Simulation summary

* trigonal In4Al2N3Sb3 (P3m1): vdW-DF2 mean density of states in a window of roughly ±0.4 eV centred on EF 0.278 states/eV per atom
* LaPtSi (Fdd2): r²SCAN mean density of states in a window of roughly ±0.4 eV centred on EF 0.614 states/eV per atom, max. Γ phonon freq. (computed cell) 325.7 cm-1
* W2Ru6Al3Ga (I4mm): GGA-PBEsol mean density of states in a window of roughly ±0.4 eV centred on EF 0.547 states/eV per atom
* V6Mo3MnCr2 (Cmmm), +1.2% uniaxial strain along [010]: SCAN+rVV10 mean density of states in a window of roughly ±0.4 eV centred on EF 0.753 states/eV per atom
* monoclinic Ru2CoNi2 (C2/m): HSE (remark: doubtful: the cell isn't fully relaxed) mean density of states in a window of roughly ±0.4 eV centred on EF 0.526 states/eV per atom, spin polarization near the Fermi level -10.83 %, max. Γ phonon freq. (computed cell) 438.5 cm-1, maximum atom-resolved spin moment 2.077 μ_B
* orthorhombic TiWSi (Pnma): r²SCAN mean density of states in a window of roughly ±0.4 eV centred on EF 0.438 states/eV per atom
* Sc3Hf2AlRh6 (Immm), -2.4% biaxial strain in the (010) plane: r²SCAN+SOC mean density of states in a window of roughly ±0.4 eV centred on EF 0.509 states/eV per atom, energy difference ΔE with respect to the unstrained lattice 1.632 meV atom⁻¹, mean in-plane stress (negative in compression) -0.447 GPa
* GaAl7N4As4 (R3m), on the lattice of GaAl7N4P4: GGA-PBEsol mean density of states in a window of roughly ±0.4 eV centred on EF 0.148 states/eV per atom
* Mo2Ge (I4/mcm): GGA-PBEsol mean density of states in a window of roughly ±0.4 eV centred on EF 0.822 states/eV per atom, max. Γ phonon freq. (computed cell) 343.8 cm-1
* Co3RhSi8 (Pm-3m): r²SCAN+rVV10 mean density of states in a window of roughly ±0.4 eV centred on EF 0.302 states/eV per atom
* tetragonal Sc3ZrCu2 (P4/mmm): HSE mean density of states in a window of roughly ±0.4 eV centred on EF 0.746 states/eV per atom
* cubic ordered PtAl0.25Ga0.75Ge (P-43m): optB86b-vdW mean density of states in a window of roughly ±0.4 eV centred on EF 0.315 states/eV per atom
* monoclinic In6SbAs5 (Cm): r²SCAN mean density of states in a window of roughly ±0.4 eV centred on EF 0.059 states/eV per atom
* orthorhombic Ta4ZrNbW2Co4 (Amm2), +1.5% (001) biaxial strain: LDA mean density of states in a window of roughly ±0.4 eV centred on EF 0.965 states/eV per atom
* monoclinic Zr4VWN6 (C2/m): HISS (remark: not the ground state) mean density of states in a window of roughly ±0.4 eV centred on EF 0.075 states/eV per atom, spin polarization near the Fermi level -10.88 %, maximum atom-resolved spin moment 2.258 μ_B
* tetragonal Ba2Sb (I4/mmm): r²SCAN (remark: doubtful) mean density of states in a window of roughly ±0.4 eV centred on EF 0.493 states/eV per atom
* tetragonal NbMo3 (P4/mmm): LDA mean density of states in a window of roughly ±0.4 eV centred on EF 0.542 states/eV per atom
* trigonal SnPt4S3Se7 (P3m1): rVV10 mean density of states in a window of roughly ±0.4 eV centred on EF 0.244 states/eV per atom, GH 26.78 GPa, VRH-averaged elastic modulus E 68.07 GPa, c11 150.8 GPa, c12 49.87 GPa, c13 30.43 GPa
* monoclinic RhTeS2 (C2/m): HSE mean density of states in a window of roughly ±0.4 eV centred on EF 0.235 states/eV per atom
* monoclinic TaGa (P21/m): optB88-vdW mean density of states in a window of roughly ±0.4 eV centred on EF 0.270 states/eV per atom
* tetragonal ordered Hf2.5Ti0.5Fe2Ni (I4/mmm): r²SCAN+rVV10 mean density of states in a window of roughly ±0.4 eV centred on EF 0.656 states/eV per atom, ΔE_mix vs. P4/mmm Hf3Fe2Ni and P4/mmm Ti3Fe2Ni 11.75 meV atom⁻¹
* tetragonal CaY2Zn2Au (I4mm): optB86b-vdW mean density of states in a window of roughly ±0.4 eV centred on EF 0.716 states/eV per atom
* BeAg2GeTe4 (I-42m): GGA-PBEsol mean density of states in a window of roughly ±0.4 eV centred on EF 0.335 states/eV per atom, max. Γ phonon freq. (computed cell) 451.3 cm-1
* orthorhombic V3Mn6AlGa2 (Immm): LDA (remark: doubtful) mean density of states in a window of roughly ±0.4 eV centred on EF 0.886 states/eV per atom, spin polarization near the Fermi level -61.14 %, maximum atom-resolved spin moment 1.469 μ_B